film of cubic YMg(100) on chalcopyrite CaGeN$_{2}$(001) by r2SCAN+rVV10 with HSE06 band edges (remark: this method failed a lab check: a barrier's change between two metals on one substrate) → electron barrier 1.45 eV, hole barrier 2.56 eV
Fm-3m Al(100) on Pnma GaO2H(100) by r2SCAN+rVV10 (remark: this method failed a lab check: work of separation) → work of separation 1.01 J/m²
ZrTe3 (P21/m) by r2SCAN+rVV10 → calculated band gap 0.0 eV [experiment: band gap = 0 eV (monoclinic, a metal, no gap)]
rhombohedral KLaTe$_{2}$(10$\bar{1}$4) on cubic SrTe(100) by r2SCAN+rVV10 → work of separation 0.801 J/m², shortest distance across 3.26 Å, interface dipole 0.286 eV
I4mm Pb2ZrTiO6(100) [perovskite (110)] on F-43m AlP(100) by r2SCAN+rVV10 → work of separation 2.53 J/m², shortest distance across 1.74 Å, interface dipole -1.92 eV
cubic KZnF$_{3}$(110)/orthorhombic La$_{2}$TiO$_{5}$(001), lattice match 2 by r2SCAN+rVV10 with HSE06 band edges → valence offset (film less substrate) -1.79 eV, conduction offset (film less substrate) -0.507 eV
Im-3m Fe(110) on P63/mmc Hf(0001) by r2SCAN+rVV10 → work of separation 4.73 J/m², shortest distance across 2.55 Å, contact potential 0.470 eV
tetragonal RbN$_{3}$(112)/hexagonal SrCuAs(10$\bar{1}$2) by r2SCAN+rVV10 with HSE06 band edges → valence offset (film less substrate) -4.01 eV, conduction offset (film less substrate) 1.02 eV